Computed values

At the r2SCAN level, Sb at the fcc Cu Σ9 (221)[11̄0] symmetric tilt GB (Cu-site substitution, d = 3.4 Å from the GB plane, GB area per solute 0.77 nm²) (remark: this method missed its lab check) shows a segregation energy relative to a substitutional site in bulk Cu (negative = favorable segregation) of 0.01 eV.